Simulation summary

diamond cubic Si (Fd-3m, cubic), Ta_{i} center, charge 0, spin 1/2, about C3v symmetry, nucleus: Si with 4 Si at 2.35 to 2.36 Å, 6.09 Å from the atom with the most spin, mean of 6 alike
functional: HSE06
remark: sensitive to the k-mesh; the isotropic part lacks core polarization
²⁹Si Fermi contact term: -7.62 MHz
silicon-29 dipolar hyperfine coupling constant (A∥ − A_iso)/2: -0.51 MHz

4H-SiC (P63mc), vacancy of C next to interstitial H, 4H polytype, charge 0, spin 1/2, on the quasi-cubic site of C, about Cs symmetry, nucleus: Si with 4 C at 1.88 to 1.91 Å, 6.25 Å from the atom with the most spin
functional: HSE06
remark: the isotropic part lacks core polarization
²⁹Si Fermi contact term: -16.8 MHz
silicon-29 dipolar hyperfine coupling constant (A∥ − A_iso)/2: -1.91 MHz

α-quartz SiO2 (P3221), Ga on Si's site, charge 0, spin 1/2, about C1 symmetry, nucleus: Si with 4 O at 1.60 to 1.63 Å, 3.53 Å from the atom with the most spin
functional: DD-PBE0 on HSE06 geometries
remark: HSE06, which gave the structure, may spread the hole too far; the isotropic part lacks core polarization
²⁹Si Fermi contact term: 2.18 MHz
silicon-29 dipolar hyperfine coupling constant (A∥ − A_iso)/2: -0.39 MHz

β-Si3N4, As_{N} center, charge +1, spin 1/2, on the N site with 3 Si at a mean 1.73 Å, about C3h symmetry, nucleus: Si with 4 N at 1.72 to 1.74 Å, 3.98 Å from the atom with the most spin, mean of 6 alike
functional: PBEsol on HSE06 geometries
remark: this charge is never the stable one; the isotropic part lacks core polarization
²⁹Si Fermi contact term: -0.92 MHz
silicon-29 dipolar hyperfine coupling constant (A∥ − A_iso)/2: -0.20 MHz